DFT results

According to DFT-r2SCAN, cubic Sr2NiSbO6 (space group Fm-3m) has an E_f of -2.18 eV atom⁻¹.

According to BEEF-vdW, TaVCuPtPd12 (space group Immm) (remark: doubtful: it includes the strain energy of another functional's geometry) has an E_f of -0.21 eV atom⁻¹.

At the DFT-PBEsol level, a neutral N vacancy (next to 2 Al and 2 In) in In2GaAl2N5 (space group I-4m2) (50-atom cell, from the pure elements) shows a defect formation energy of 2.92 eV.

According to DFT-r2SCAN, a neutral vacant Ti site (VTi) (6-fold site) in tetragonal Ti10PtSb5 (space group I422) (32-atom cell) has an electronic DOS in a window of about ±0.4 eV centered on the Fermi energy of 0.900 states/eV per atom.

At the HSE06+D3(BJ) level, As substituting for Se (next to 1 Bi and 5 Sb) in Bi2Sb4Se3Te6 (space group P1) (1 in 6) (remark: doubtful: it includes the strain energy of another functional's geometry) shows a substitution energy of 1.19 eV.

At the DFT-HSE06 level, a neutral vacant Si site (VSi) in a sheet of AlPSiS (48-atom cell) shows a calculated maximum bandgap in the neighbourhood of the Fermi energy of 1.543 eV, a calculated energy separation between the highest filled and lowest empty states of 0.727 eV, a total spin moment ms of the cell of 2 Bohr magnetons and a maximum site-projected spin moment of 0.200 Bohr magnetons.

According to PET-OMat-S (machine-learned potential), a neutral vacant Ga site (Va(Ga)) in tetragonal VZn2Ga (space group P4/mmm) (32-atom cell, from the pure elements) has a defect formation energy of 1.56 eV.

According to r²SCAN+SOC, a neutral Bi-on-Te antisite in La2BiTe (space group I41/amd) (32-atom cell) has an electronic DOS in a window of about ±0.4 eV centered on the Fermi energy of 0.469 states/eV per atom.